First-principles data

r2SCAN+SOC run on CuAu [P-3m1] finished: DOS near E_F (about ±0.2 eV) = 0.302 states/eV per atom, mean Fermi velocity ⟨v_F⟩ = 10.82 10⁵ m/s
AM05 run on Mn2FeNi [Pmm2] finished: DOS near E_F (about ±0.2 eV) = 1.167 states/eV per atom, mean Fermi velocity ⟨v_F⟩ = 2.173 10⁵ m/s
hybrid DFT (HSE06) run on V3Cu2 [I4/mmm, tetragonal] finished: DOS near E_F (about ±0.2 eV) = 0.518 states/eV per atom
DFT (LDA) run on LuTa2Ge2 [I4/mmm, tetragonal] finished: DOS near E_F (about ±0.2 eV) = 0.283 states/eV per atom
hybrid DFT (HSE06) run on Hf4NiCu [P4/mmm, tetragonal] finished: DOS near E_F (about ±0.2 eV) = 0.513 states/eV per atom, Voigt–Reuss–Hill shear modulus = 61.86 GPa, Young's modulus (Voigt–Reuss–Hill average) = 159.6 GPa, elastic stiffness c11 = 234.8 GPa, elastic stiffness c12 = 56.14 GPa, elastic stiffness c13 = 95.30 GPa
DFT (r2SCAN) run on V2Fe [Cmcm, orthorhombic] finished: DOS near E_F (about ±0.2 eV) = 0.821 states/eV per atom, Voigt–Reuss–Hill shear modulus = 99.20 GPa, Young's modulus (Voigt–Reuss–Hill average) = 261.2 GPa, Poisson's ratio (Voigt–Reuss–Hill average) = 0.317, polycrystalline longitudinal elastic wave velocity v_l = 7.120 km s⁻¹, transverse acoustic velocity v_T in polycrystalline form = 3.689 km s⁻¹
DFT (r2SCAN) run on Ga2NP [R3m, rhombohedral], uniaxial strain ∥ [1-100]: +2% finished: DOS near E_F (about ±0.2 eV) = 0.055 states/eV per atom, E(ε) − E(0) = 2.848 meV atom⁻¹, uniaxial stress (tension positive) = 3.000 GPa
DFT (r2SCAN) run on Cu3SbS4 [I-42m, tetragonal], at the lattice parameters of Cu3SbSe4 finished: DOS near E_F (about ±0.2 eV) = 0.329 states/eV per atom